At the HSE level, a mercury-for-gallium substitution (Hg_Ga) (8-fold site) in Zr5Ga4 (P6_3/mcm) (on 1 of 16 sublattice sites) shows an average DOS within approximately ±0.4 eV of the Fermi level of 0.673 states/eV per atom.
According to HSE, a neutral missing titanium atom (v_Ti) in TiMo2Pt (P4_2/mmc) (32-atom host supercell) has an average DOS within approximately ±0.4 eV of the Fermi level of 0.851 states/eV per atom.